Computed values

1. strontium cadmium sulfide Sr3CdS4 in Pmmm: AFQMC on cohesion (against r2SCAN) AFQMC correction to E_coh -0.01 eV atom⁻¹
2. T2-MgAl2C2 in P-3m1: AFQMC on cohesion (against r2SCAN+rVV10) AFQMC correction to E_coh -0.19 eV atom⁻¹
3. defect chalcopyrite cadmium gallium selenide: AFQMC on cohesion (against r2SCAN+rVV10) AFQMC correction to E_coh -0.09 eV atom⁻¹
4. rock-salt SrO in Fm-3m: AFQMC on cohesion (against r2SCAN+rVV10) AFQMC correction to E_coh -0.23 eV atom⁻¹